{"compound": "yttrium scandate (YScO3)", "space_group": "#74", "method": "vdW-DF3-opt1", "atomic volume [Å3/atom]": 12.4}
{"compound": "Ca3Nb2O8", "space_group": "#12", "method": "PBEsol", "atomic volume [Å3/atom]": 14.4}
{"compound": "In2BNP2", "space_group": "#8", "method": "PET-MAD-S 1.6 (machine-learned potential)", "remark": "without LO-TO splitting", "highest-frequency Γ mode without LO–TO splitting [cm-1]": 907}
{"compound": "CsNaZnO2", "space_group": "C2/c", "method": "SevenNet-0 (machine-learned potential)", "lowest ω_opt(Γ) (< 0 if imaginary) [cm-1]": 51.63}
{"compound": "CaMg3Te4", "space_group": "Pm-3m", "method": "PBEsol", "calculated E_gap [eV]": 0.25}
{"compound": "TiCu4Al3", "space_group": "#139", "method": "HSE06", "remark": "doubtful: it relaxed to a cell whose proportions differ from the given one's by over 8%", "atomic volume [Å3/atom]": 13.5}
{"compound": "CsKPdSi2", "space_group": "#187", "method": "rev-vdW-DF2", "atomic volume [Å3/atom]": 40.9}
{"compound": "Al5NP3As", "space_group": "#160", "method": "PBEsol", "shear modulus (VRH average) [GPa]": 36.98, "Young's modulus E in the Hill approximation [GPa]": 97.72, "second-order elastic constant C11 [GPa]": 135.2, "second-order elastic constant C12 [GPa]": 75.08, "second-order elastic constant C13 [GPa]": 53.17, "second-order elastic constant C33 [GPa]": 189.3}